| compound | symmetry | system | method | result |
|---|---|---|---|---|
| rhombohedral W-Ru-Ga compound WRu<sub>4</sub>Ga<sub>3</sub> | R-3m | - | DFT-r2SCAN | bulk modulus 252 GPa |
| orthorhombic TiRhAs (titanium rhodium arsenide) | Pnma | (112) surface | DFT-r2SCAN | work function Φ 4.44 eV |